First-principles data

Task: estimate the RPBE on r²SCAN geometries result for vacancy-mediated Ru diffusion in HfC (hafnium monocarbide) (Fm-3m, cubic) (on C's site, paired with a vacancy of C, rich limits set by the pure elements or spontaneous vacancies, ignoring other compounds) (remark: the same calculation in r2SCAN missed its lab check; diffusion in real samples may be far faster).
Answer: activation energy of diffusion with equilibrium vacancies, Hf-rich 1.96 eV and activation energy of diffusion with equilibrium vacancies, C-rich 3.08 eV

Q: What does HSE06 on r²SCAN geometries give for a Zn atom (bonded to 4 O; 2.59 Å from the defect) at interstitial H (charge +1; as a hydroxyl; nearest metals Zn at 2.4 Å, Zn at 2.4 Å, Zn at 2.4 Å, Zn at 2.6 Å and In at 2.7 Å) in non-crystalline In–Ga–Zn oxide with [In]:[Ga]:[Zn] = 1:1:4 (remark: such values missed their lab check; a learned potential made the glass; includes a lasting rearrangement of the glass)?
A: The zinc-67 quadrupolar coupling C_Q is 26.5 MHz.

Task: estimate the r2SCAN result for a Zn atom (bonded to 4 O and 1 H; to 4 O without the defect; 1.72 Å from the defect) at interstitial H (charge -1; as H on metal; nearest metals Zn at 1.7 Å, Zn at 1.7 Å, Zn at 3.1 Å, Zn at 3.1 Å and Zn at 3.3 Å) in non-crystalline In–Ga–Zn oxide with [In]:[Ga]:[Zn] = 1:3:6 (remark: not checked against measurements; a learned potential made the glass; usually not the lowest form at this charge; without the cell's charged background, about 0.2 eV higher per unit of positive charge; with the core hole its sign may differ).
Answer: Zn 1s BE shift (initial state only) vs. mean Zn BE of the defect-free film 0.02 eV and initial-state contribution to the Zn 1s binding energy shift, referenced to the same atom with no defect present -0.04 eV

Q: What does r²SCAN+rVV10 give for a single Pt adatom on Os(0001)?
A: The d_TS(ad–Os), shortest, lowest-barrier hop is 2.49 Å, the vertical distance above the clean surface's outermost atom at the saddle of the minimum-barrier hop is 2.04 Å, the atoms-in-molecules (AIM) charge at the saddle point of the minimum-barrier hop is -0.33 e and the Hirshfeld spin moment (absolute value) of the diffusing adatom at the top of the lowest hopping barrier is 0.00 μ_B.